First-principles data

When an O atom (bonded to 2 In and 2 Zn at 1.93 to 2.16 Å) in amorphous InGaZnO4 of low density (5.24 g/cm³) (defect-free, quenched sample 2) is calculated with r²SCAN (remark: such values missed their lab check; a learned potential made the glass), the ¹⁷O NMR quadrupolar coupling parameter C_Q is 2.24 MHz and the quadrupole asymmetry parameter η is 0.68.

We ran transition-state theory on ωB97M-V//r²SCAN+rVV10 on the reaction Ru(tmm)(CO)3 → Ru(tmm)(CO)2* + CO (Ru(tmm)(CO)3 = tricarbonyl(trimethylenemethane)ruthenium) at a full inhibitor layer of methanesulfonic acid (bound by MeSO3H + OH* → CH3SO3* + H2O; 3.4 per nm²) on non-crystalline SiO2 with 4.1 surface OH groups per square nanometer (1.45 nm² cell, gas at 10 Pa) (remark: not checked against measurements; from a constrained structure, not a true saddle; one patch of a glass that a learned potential made; the constraint may raise the top; the slab has a lower form; with estimated vibrations) and found that its log10 k_fwd (k_fwd in s⁻¹, adsorbed reactant) at 250 °C is -17.5.

When the reaction Ru(dmpd)2(g) + 28 N2O(g) → Ru(s) + 14 CO2(g) + 11 H2(g) + 28 N2(g) (dmpd: 2,4-dimethylpentadienyl) is calculated with RPBE//rev-vdW-DF2 (remark: this method missed its lab check, putting depositions too far uphill), the ΔE_rxn (electronic) is -65.12 eV, the ΔG_rxn (200 °C, each gas at 1 bar) is -84.30 eV, the ΔG_rxn (300 °C, each gas at 1 bar) is -87.62 eV and the ΔG_rxn (400 °C, each gas at 1 bar) is -91.02 eV.

When the reaction Ru(tmm)(CO)3 → Ru(tmm)(CO)2* + CO (Ru(tmm)(CO)3 = tricarbonyl(trimethylenemethane)ruthenium) at a full inhibitor layer of aniline (bound by aniline + OH* → C6H6N* + H2O; 4.2 per nm²) on amorphous HfO2 with 6.7 OH per nm² (1.19 nm² cell, gas at 10 Pa) is calculated with transition-state theory on rev-vdW-DF2//r²SCAN+rVV10 (remark: not checked against measurements; a surface atom is drawn up, over an unknown barrier; from a constrained structure, not a true saddle; one patch of a glass that a learned potential made; the final products' energy is unknown; with estimated vibrations), the log10 of the net rate per site in s⁻¹ at 150 °C, for this reaction in the absence of competing ones is -38.4, the log10 of the net rate per site in s⁻¹ at 250 °C, for this reaction in the absence of competing ones is -31.1 and the log10 of the net rate per site in s⁻¹ at 350 °C, for this reaction in the absence of competing ones is -26.2.